AlPtRhTi (I-4m2) / PBEsol / lowest ω_opt(Γ) (< 0 if imaginary): 100.5 cm⁻¹
β-cristobalite SiO2 (I-42d), +4.5% biaxial strain in the (110) plane / non-SCC DFTB (tight binding) / lowest ω_opt(Γ) (< 0 if imaginary): 109.8 cm⁻¹
InYSc6O12 (R-3) / HSE06 / lowest ω_opt(Γ) (< 0 if imaginary): 116.6 cm⁻¹
Rh7V (Fm-3m) / PBEsol / lowest ω_opt(Γ) (< 0 if imaginary): 101.8 cm⁻¹
ordered Zn0.25Hg0.75S (R3m) / Stillinger-Weber (force field) / lowest ω_opt(Γ) (< 0 if imaginary): 39.26 cm⁻¹
Al4Cu5Ta (P4/mmm) / PBEsol / lowest ω_opt(Γ) (< 0 if imaginary): 69.29 cm⁻¹
ordered Ir3Si0.5Ge0.5 (I-42m), +0.75% uniaxial deformation along [001] / r²SCAN / lowest ω_opt(Γ) (< 0 if imaginary): 59.20 cm⁻¹
ScIn2AlN4 (Cmmm) / SevenNet-0 (machine-learned potential) / lowest ω_opt(Γ) (< 0 if imaginary): -160.8 cm⁻¹